Computed values

hexagonal ErZnIn [P6₃/mmc, hexagonal]
functional: r2SCAN
K0: 74 GPa

SrCa8Sb6 [R-3]
functional: r²SCAN+rVV10
K0: 34 GPa